Relaxed structures from a DFT study of a Ge vacancy near the interface of pseudomorphic Ge on Si(001)

They can include metastable forms and reference structures, such as a clean host or a free molecule. Learned potentials proposed many of the starting structures, and made any amorphous part.

A periodic cell (Ge239Si240), relaxed in HSE06:
479
Lattice="12.174 12.174 0 -12.174 12.174 0 0 0 33.8162" pbc="T T T"
Ge -0.611 1.828 0.701
Ge 3.043 3.044 0.701
Ge -1.828 5.478 0.698
Ge 1.827 6.696 0.697
Ge -6.697 7.911 0.701
Ge 5.479 7.916 0.701
Ge -3.046 9.13 0.697
Ge 9.131 9.133 0.701
Ge 0.609 10.349 0.698
Ge -7.914 11.565 0.702
Ge 4.262 11.566 0.7
Ge -4.262 12.782 0.701
Ge 7.913 12.786 0.7
Ge -0.608 13.999 0.701
Ge 3.042 15.215 0.7
Ge -5.478 16.436 0.702
Ge 6.693 16.434 0.7
Ge -1.826 17.652 0.7
Ge 1.825 18.868 0.701
Ge 0.607 22.523 0.7
Ge -1.221 3.653 2.166
Ge 2.433 4.872 2.164
Ge 6.087 6.09 2.165
Ge -2.438 7.304 2.162
Ge 1.22 8.522 2.162
Ge -7.305 9.737 2.165
Ge 4.87 9.742 2.167
Ge -3.652 10.955 2.164
Ge 8.522 10.961 2.165
Ge 0.002 12.173 2.166
Ge 12.171 12.175 2.166
Ge -8.523 13.391 2.166
Ge 3.654 13.391 2.168
Ge -4.87 14.609 2.166
Ge 7.302 14.61 2.168
Ge -1.215 15.826 2.166
Ge 2.433 17.04 2.165
Ge 6.085 18.258 2.167
Ge -2.435 19.479 2.164
Ge 1.216 20.696 2.164
Ge 0.606 4.263 3.624
Ge 4.259 5.483 3.624
Ge -4.26 6.691 3.626
Ge -0.609 7.913 3.616
Ge 3.042 9.136 3.626
Ge -5.477 10.344 3.624
Ge 6.697 10.355 3.626
Ge -1.825 11.564 3.624
Ge 10.346 11.566 3.63
Ge -10.351 12.782 3.625
Ge 1.828 12.783 3.629
Ge -6.696 14 3.626
Ge 5.478 14 3.631
Ge -3.041 15.219 3.625
Ge 9.127 15.218 3.629
Ge 0.609 16.435 3.63
Ge 4.259 17.646 3.626
Ge -4.26 18.874 3.625
Ge -0.609 20.087 3.625
Ge 3.041 21.301 3.625
Ge 1.214 2.436 5.084
Ge -3.652 4.868 5.096
Ge -0.008 6.091 5.082
Ge 3.649 7.311 5.087
Ge -4.868 8.516 5.087
Ge 7.308 8.53 5.083
Ge -1.211 9.736 5.082
Ge -9.743 10.954 5.085
Ge 2.434 10.959 5.096
Ge -6.086 12.17 5.083
Ge 6.085 12.176 5.096
Ge -2.432 13.391 5.084
Ge 9.733 13.392 5.092
Ge 1.223 14.609 5.092
Ge -7.306 15.831 5.083
Ge 4.871 15.825 5.096
Ge -3.65 17.047 5.085
Ge 0.002 18.265 5.09
Ge 3.647 19.471 5.083
Ge -1.22 21.91 5.09
Ge -0.613 1.829 6.549
Ge 3.04 3.048 6.542
Ge 1.813 6.709 6.541
Ge -6.699 7.899 6.54
Ge 5.48 7.928 6.54
Ge -3.032 9.118 6.541
Ge -7.916 11.563 6.542
Ge -4.258 12.779 6.542
Ge -0.606 13.998 6.549
Ge -5.477 16.438 6.542
Ge -1.822 5.475 6.558
Ge 9.13 9.128 6.558
Ge 0.604 10.352 6.558
Ge 4.258 11.57 6.562
Ge 7.911 12.78 6.562
Ge 3.044 15.222 6.562
Ge 6.697 16.432 6.562
Ge -1.826 17.66 6.55
Ge 1.826 18.873 6.558
Ge 0.607 22.515 6.55
Ge -1.21 3.651 8.024
Ge 2.42 4.882 7.992
Ge -6.088 6.087 8.021
Ge 6.095 6.104 7.991
Ge -2.429 7.301 8.023
Ge 1.21 8.526 8.023
Ge -7.313 9.723 7.991
Ge 4.869 9.741 8.021
Ge -3.639 10.945 7.992
Ge 8.52 10.951 8.026
Ge -0.008 12.176 8.024
Ge 12.165 12.17 8.001
Ge -8.517 13.395 7.997
Ge 3.648 13.395 8.029
Ge -4.875 14.606 7.997
Ge 7.307 14.606 8.028
Ge -1.21 15.831 8.001
Ge 2.436 17.05 8.026
Ge -2.436 19.478 8.025
Ge 1.217 20.697 8.026
Ge 4.251 5.514 9.424
Ge -5.47 10.313 9.424
Ge -10.352 12.785 9.448
Ge -3.041 15.216 9.448
Ge -3.035 3.042 9.491
Ge 0.622 4.265 9.486
Ge -4.258 6.693 9.483
Ge -0.609 7.913 9.498
Ge -9.125 9.14 9.484
Ge 3.04 9.134 9.483
Ge 6.695 10.337 9.493
Ge -1.84 11.562 9.486
Ge 10.352 11.564 9.482
Ge 1.816 12.785 9.491
Ge -6.696 14.001 9.464
Ge 5.478 14.001 9.494
Ge 0.603 16.437 9.482
Ge 4.26 17.665 9.493
Ge -4.268 18.861 9.484
Ge -0.609 20.088 9.492
Ge 1.239 2.423 10.929
Ge -3.652 4.87 10.95
Ge 3.656 7.303 10.938
Ge -4.875 8.524 10.939
Ge -9.733 10.985 10.927
Ge 2.434 10.957 10.95
Ge -6.074 12.127 10.868
Ge -2.458 13.404 10.928
Ge -7.319 15.874 10.868
Ge -3.659 17.016 10.927
Ge 0.012 6.084 10.96
Ge 7.308 8.507 10.959
Ge -1.23 9.743 10.96
Ge 6.096 12.17 10.953
Ge 9.762 13.391 10.952
Ge 1.193 14.61 10.952
Ge 4.859 15.832 10.953
Ge -0.016 18.252 10.953
Ge 3.647 19.494 10.959
Ge -1.203 21.923 10.953
Ge -0.574 1.838 12.411
Ge -1.831 5.492 12.415
Ge 1.856 6.667 12.424
Ge 5.482 7.873 12.421
Ge -6.701 7.954 12.422
Ge -3.074 9.16 12.424
Ge 0.612 10.335 12.415
Ge 4.269 11.548 12.413
Ge -7.892 11.62 12.369
Ge -4.313 12.809 12.368
Ge 7.93 12.792 12.411
Ge -0.645 13.989 12.411
Ge -9.079 15.192 12.368
Ge 3.025 15.209 12.411
Ge -5.501 16.381 12.369
Ge 6.686 16.453 12.413
Ge -1.856 17.631 12.409
Ge 1.81 18.87 12.411
Ge -3.029 21.305 12.411
Ge 0.637 22.544 12.409
Ge -8.024 13.56 13.838
Ge -5.369 14.441 13.838
Ge -1.204 3.666 13.87
Ge 2.479 4.81 13.867
Ge -2.457 7.327 13.871
Ge 1.238 8.5 13.871
Ge 4.911 9.72 13.871
Ge -7.308 9.815 13.866
Ge -3.697 11.017 13.867
Ge 8.608 10.985 13.869
Ge -11.976 12.247 13.874
Ge -0.015 12.161 13.87
Ge 3.65 13.378 13.868
Ge 7.305 14.623 13.868
Ge -1.417 15.755 13.874
Ge 2.348 17.016 13.869
Ge -6.085 18.186 13.865
Ge 6.044 18.281 13.871
Ge -2.441 19.468 13.87
Ge 1.223 20.707 13.87
Ge -3.051 3.101 15.324
Ge 0.634 4.252 15.329
Ge -4.324 6.814 15.329
Ge -0.609 7.913 15.326
Ge 3.105 9.013 15.329
Ge -9.123 9.158 15.324
Ge 6.755 10.355 15.322
Ge -1.853 11.575 15.329
Ge 10.472 11.628 15.316
Ge 1.832 12.727 15.324
Ge -10.028 12.892 15.29
Ge 5.478 14.001 15.323
Ge -3.364 15.109 15.29
Ge 0.484 16.373 15.316
Ge 4.2 17.646 15.322
Ge -4.27 18.844 15.324
Ge -0.609 20.088 15.322
Ge 4.367 5.163 15.353
Ge -5.586 10.664 15.353
Ge 1.284 2.431 16.788
Ge -3.681 4.951 16.782
Ge 0.008 6.082 16.784
Ge 3.723 7.113 16.773
Ge 7.318 8.508 16.784
Ge -4.942 8.714 16.773
Ge -1.228 9.745 16.784
Ge 2.462 10.877 16.781
Ge -9.691 11.003 16.787
Ge 6.1 12.172 16.782
Ge -6.248 12.653 16.834
Ge -2.504 13.396 16.788
Ge 9.757 13.43 16.779
Ge 1.198 14.571 16.78
Ge -7.145 15.348 16.834
Ge 4.855 15.829 16.782
Ge -3.702 16.998 16.787
Ge -0.022 18.241 16.781
Ge 3.637 19.493 16.784
Ge -1.197 21.934 16.782
Si -0.574 1.829 18.175
Si -1.829 5.494 18.185
Si 1.847 6.667 18.187
Si 5.49 7.877 18.185
Si -6.709 7.95 18.186
Si -3.066 9.16 18.187
Si 0.61 10.333 18.185
Si 4.271 11.547 18.183
Si -7.905 11.619 18.233
Si -4.302 12.815 18.234
Si 7.928 12.791 18.181
Si -0.645 13.997 18.175
Si -9.091 15.186 18.234
Si 3.027 15.21 18.181
Si -5.488 16.382 18.233
Si 6.684 16.454 18.183
Si -1.851 17.624 18.175
Si 1.813 18.866 18.181
Si -3.031 21.309 18.181
Si 0.632 22.551 18.175
Si 0 0.005 19.548
Si -1.205 3.657 19.525
Si -6.088 6.112 19.531
Si -2.447 7.32 19.532
Si 1.228 8.506 19.532
Si 4.87 9.715 19.531
Si 8.522 10.958 19.536
Si -0.014 12.17 19.525
Si 3.647 13.382 19.529
Si 7.308 14.619 19.529
Si -1.219 15.822 19.548
Si 2.433 17.043 19.536
Si -2.439 19.467 19.525
Si 1.22 20.708 19.525
Si 2.458 4.86 19.554
Si -7.299 9.765 19.553
Si -3.678 10.967 19.554
Si -8.562 13.381 19.624
Si -4.831 14.62 19.624
Si -6.094 18.236 19.553
Si -3.035 3.044 20.887
Si 0.615 4.256 20.897
Si 4.262 5.481 20.924
Si -4.262 6.701 20.898
Si -0.61 7.914 20.887
Si -9.135 9.142 20.896
Si 3.043 9.126 20.898
Si -5.481 10.346 20.924
Si 6.694 10.339 20.889
Si -1.834 11.571 20.897
Si 10.345 11.564 20.898
Si 1.816 12.783 20.887
Si -6.697 14 20.931
Si 5.478 14 20.885
Si 0.61 16.437 20.898
Si 4.261 17.662 20.89
Si -4.258 18.859 20.896
Si -0.609 20.087 20.883
Si -10.381 12.775 20.954
Si -3.012 15.226 20.954
Si -3.648 4.869 22.248
Si 0 6.087 22.249
Si -1.219 9.74 22.249
Si 2.429 10.958 22.248
Si 6.083 12.171 22.244
Si 4.872 15.829 22.244
Si 1.201 2.442 22.281
Si 3.65 7.31 22.268
Si -4.869 8.517 22.269
Si 7.304 8.515 22.251
Si -9.751 10.945 22.281
Si -6.088 12.173 22.28
Si -2.42 13.385 22.281
Si 9.737 13.392 22.253
Si 1.218 14.608 22.253
Si -7.305 15.828 22.28
Si -3.642 17.056 22.281
Si 0.002 18.267 22.252
Si 3.651 19.486 22.251
Si -1.221 21.907 22.252
Si -0.623 1.829 23.627
Si 3.038 3.046 23.628
Si -1.825 5.479 23.61
Si 1.82 6.698 23.616
Si -6.699 7.911 23.617
Si 5.48 7.915 23.617
Si -3.039 9.129 23.616
Si 9.128 9.127 23.611
Si 0.606 10.348 23.61
Si -7.918 11.561 23.628
Si 4.257 11.567 23.605
Si -4.257 12.781 23.628
Si 7.909 12.781 23.607
Si -0.596 13.998 23.627
Si 3.046 15.219 23.607
Si -5.475 16.439 23.628
Si 6.698 16.434 23.605
Si -1.816 17.664 23.626
Si 1.827 18.873 23.611
Si 0.597 22.51 23.626
Si -1.226 3.656 24.979
Si 2.43 4.874 24.978
Si 6.087 6.091 24.979
Si -2.432 7.303 24.972
Si 1.213 8.524 24.972
Si -7.306 9.735 24.979
Si 4.869 9.743 24.969
Si -3.649 10.953 24.978
Si 8.52 10.957 24.966
Si 0.007 12.17 24.979
Si 12.168 12.172 24.975
Si -8.526 13.391 24.98
Si 3.653 13.393 24.966
Si -4.867 14.61 24.98
Si 7.302 14.608 24.966
Si -1.213 15.829 24.975
Si 2.435 17.044 24.966
Si 6.086 18.257 24.969
Si -2.432 19.485 24.98
Si 1.213 20.689 24.98
Si 0.604 4.263 26.333
Si 4.259 5.482 26.333
Si -4.262 6.696 26.326
Si -0.609 7.913 26.331
Si 3.043 9.131 26.326
Si -5.478 10.345 26.332
Si 6.695 10.351 26.327
Si -1.823 11.564 26.332
Si 10.343 11.565 26.331
Si -10.353 12.781 26.333
Si 1.832 12.781 26.331
Si -6.696 14 26.332
Si 5.477 14 26.326
Si -3.04 15.219 26.333
Si 9.123 15.219 26.331
Si 0.612 16.436 26.331
Si 4.26 17.65 26.327
Si -4.26 18.872 26.334
Si -0.609 20.087 26.34
Si 3.041 21.303 26.334
Si 1.214 2.436 27.688
Si -3.657 4.871 27.688
Si -0.001 6.088 27.689
Si 3.651 7.307 27.688
Si -4.87 8.519 27.688
Si 7.304 8.525 27.687
Si -1.218 9.738 27.689
Si -9.742 10.956 27.689
Si 2.438 10.955 27.688
Si -6.088 12.173 27.687
Si 6.087 12.176 27.685
Si -2.433 13.391 27.688
Si 9.736 13.393 27.686
Si 1.219 14.608 27.686
Si -7.305 15.827 27.687
Si 4.868 15.825 27.685
Si -3.651 17.045 27.689
Si -0.001 18.259 27.691
Si 3.651 19.475 27.687
Si -1.218 21.916 27.691
Si -0.611 1.827 29.044
Si 3.042 3.044 29.044
Si -1.829 5.479 29.044
Si 1.826 6.697 29.045
Si -6.698 7.912 29.044
Si 5.479 7.915 29.044
Si -3.045 9.13 29.045
Si 9.129 9.132 29.046
Si 0.61 10.347 29.044
Si -7.914 11.566 29.044
Si 4.263 11.565 29.044
Si -4.261 12.783 29.044
Si 7.912 12.784 29.044
Si -0.607 13.999 29.044
Si 3.043 15.216 29.044
Si -5.478 16.435 29.044
Si 6.692 16.436 29.044
Si -1.826 17.651 29.048
Si 1.826 18.869 29.046
Si 0.607 22.524 29.048
Si -0.001 0.003 30.403
Si -1.219 3.654 30.401
Si 2.435 4.87 30.401
Si 6.088 6.088 30.401
Si -2.437 7.304 30.402
Si 1.218 8.522 30.402
Si -7.307 9.739 30.401
Si 4.872 9.74 30.402
Si -3.654 10.956 30.401
Si 8.521 10.959 30.402
Si 0 12.173 30.401
Si -8.523 13.392 30.401
Si 3.653 13.39 30.401
Si -4.87 14.608 30.401
Si 7.303 14.61 30.401
Si -1.218 15.824 30.403
Si 2.434 17.042 30.402
Si 6.084 18.261 30.402
Si -2.435 19.479 30.402
Si 1.216 20.696 30.402
Si -3.045 3.045 31.758
Si 0.608 4.262 31.758
Si 4.262 5.479 31.759
Si -4.264 6.695 31.759
Si -0.609 7.913 31.758
Si -9.132 9.131 31.76
Si 3.045 9.131 31.759
Si -5.481 10.348 31.759
Si 6.697 10.349 31.761
Si -1.827 11.565 31.758
Si 10.347 11.567 31.76
Si -10.349 12.785 31.76
Si 1.826 12.782 31.758
Si -6.696 14 31.76
Si 5.478 14 31.759
Si -3.044 15.216 31.76
Si 0.608 16.433 31.76
Si 4.259 17.652 31.76
Si -4.261 18.87 31.76
Si -0.609 20.087 31.76
Si 1.216 2.437 33.113
Si -3.655 4.87 33.111
Si -0.001 6.088 33.111
Si 3.654 7.305 33.11
Si -4.873 8.521 33.11
Si 7.305 8.523 33.112
Si -1.218 9.739 33.111
Si -9.74 10.958 33.112
Si 2.436 10.957 33.111
Si -6.088 12.174 33.112
Si 6.087 12.175 33.112
Si -2.435 13.39 33.113
Si 9.738 13.394 33.111
Si 1.217 14.607 33.111
Si -7.304 15.827 33.112
Si 4.868 15.825 33.112
Si -3.652 17.043 33.112
Si 0 18.26 33.111
Si 3.65 19.478 33.112
Si -1.218 21.915 33.111
